Computed values

lanthanum hexaboride (LaB6) (Pm-3m) by DFT (PBEsol) => lowest optical phonon at the zone centre (negative if imaginary) 185.4 cm⁻¹
strontium lead titanium oxide (SrPbTi2O6) (Amm2) by SevenNet-l3i5+D3(BJ) (machine-learned potential) => lowest optical phonon at the zone centre (negative if imaginary) 60.38 cm⁻¹